Calculated properties

We ran HISS on the (001) face of tolovkite (IrSbS) (12.1 Å thick film) and found that its theoretical minimum direct band gap is 1.390 eV.
We ran GGA-PBEsol on the tetragonal CsCo2P2(101) surface (#139) (14.1 Å thick film) and found that its WF is 3.9 eV.
When trigonal Hg2ZnSTe2 (#156) is calculated with PET-MAD-S 1.6 (machine-learned potential), the G_H is 16.39 GPa, the E_Hill is 43.87 GPa, the elastic tensor component C11 is 70.23 GPa, the elastic tensor component C12 is 31.21 GPa, the elastic tensor component C13 is 29.97 GPa and the elastic tensor component C33 is 85.74 GPa.
We ran r2SCAN meta-GGA on Mo substituting for Fe (site 2 of 5) in Fe5Ni3 (R3m) (5% Mo) (remark: doubtful) and found that its average DOS within approximately ±0.4 eV of the Fermi level is 0.870 states/eV per atom, its spin polarization near the Fermi level is -59.86 %, its total spin magnetic moment of the cell is 59.8 μ_B and its maximum atom-resolved spin moment is 2.957 μ_B.
When trigonal Hf4Sb2AsP (#164) is calculated with GGA-PBEsol, the average DOS within approximately ±0.2 eV of the Fermi level is 0.208 states/eV per atom, the G_H is 68.92 GPa, the E_Hill is 175.1 GPa, the elastic tensor component C11 is 181.1 GPa, the elastic tensor component C12 is 86.80 GPa and the elastic tensor component C13 is 103.0 GPa.
We ran HSE06 hybrid DFT on As(Ge) (site 1 of 2) in hexagonal Ni2Ge (#189) (on 1 of 9 sublattice sites) (remark: doubtful: it relaxed to a cell whose proportions differ from the given one's by over 8%) and found that its average DOS within approximately ±0.4 eV of the Fermi level is 0.173 states/eV per atom.
We ran WC on a neutral Zn-on-Cd antisite in MgCd6ZnSe8 (I-4m2) (32-atom cell, from the pure elements) (remark: doubtful: it includes the strain energy of another functional's geometry) and found that its formation energy is 0.0 eV.
We ran HSE06 hybrid DFT on tetragonal KCaAs (#129) and found that its theoretical minimum direct band gap is 2.225 eV.
When PbCo2F6 (P-31m) is calculated with PBEsol+DMFT, the largest paramagnetic-state d-shell local moment at long times is 2.927 μ_B and the highest instantaneous on-site magnetic moment of the d electrons is 2.939 μ_B.
When TiAuAl (I4mm) is calculated with r2SCAN meta-GGA, the mean atomic volume is 16 A^3/atom.
When Pt5PdCo2Ni4 (Imm2) is calculated with EAM (force field), the compression modulus is 217 GPa.
We ran GAM on tetragonal Al2CO (#122) and found that its enthalpy of formation is -0.5 eV per atom.
When As(Se) (next to 6 Sn) in trigonal SrSn2Se3 (#164) (on 1 of 12 sublattice sites) is calculated with HSE06 hybrid DFT (remark: doubtful), the theoretical largest gap near E_F is 0.471 eV, the total spin magnetic moment of the cell is 0.000 μ_B and the maximum atom-resolved spin moment is 0.000 μ_B.
When trigonal Mo3MnGa2C2 (#156) is calculated with PBEsol+DMFT, the largest paramagnetic-state d-shell local moment at long times is 1.819 μ_B and the highest instantaneous on-site magnetic moment of the d electrons is 2.555 μ_B.
We ran MVS on the tetragonal Ru2NiAl2(110) surface (#107) (8.3 Å thick film) and found that its average DOS within approximately ±0.2 eV of the Fermi level is 0.963 states/eV per atom.
When CdZn3Se2Te2 (R3m) is calculated with r2SCAN meta-GGA, the theoretical largest gap near E_F is 1.052 eV and the theoretical HOMO-LUMO gap is 1.052 eV.
We ran r2SCAN meta-GGA on P(As) in orthorhombic Pt5NiAs (#47) (on 1 of 4 sublattice sites) (remark: doubtful: it includes the strain energy of another functional's geometry) and found that its substitutional energy is -1.0 eV.
When Sb substituting for Os in RuOsTe4 (P2/m) (1 in 4) is calculated with HSE06 hybrid DFT, the theoretical HOMO-LUMO gap is 0.000 eV.
We ran r2SCAN meta-GGA on the (010) surface of NbCo6Al5 (Cmmm) (18.3 Å film) and found that its magnetic moment is 0.2 μB/atom.
When Ga(Al) (site 6 of 6) in trigonal PtNiCu2Al6 (#156) (on 1 of 24 sublattice sites) is calculated with r2SCAN meta-GGA, the a-axis lattice constant is 4.144 Å, the cell parameter along the c axis is 9.901 Å, the ⟨d_NN⟩ (dopant site, 11-fold coordination) is 2.750 Å and the atomic volume change ΔΩ/Ω_0 is 0.024 %.
We ran GGA-PBEsol on Mo substituting for Rh (12-fold site) in Rh2Al5 (P63/mmc) (1 in 8) and found that its substitutional energy is 2.5 eV.
When tetragonal BaAuZn2Ga (#107) is calculated with GGA-PBEsol, the average DOS within approximately ±0.4 eV of the Fermi level is 0.494 states/eV per atom.
We ran MACE-MPA-0 (machine-learned potential) on the (10-10) surface of Ti2RuAl3 (P63/mmc) (8.8 Å film) and found that its surface formation energy is 1.6 J/m2.
We ran GGA-PBEsol on the trigonal CoNiCuAl2(11-20) surface (#156) (3.9 Å thick film) and found that its WF is 4.5 eV.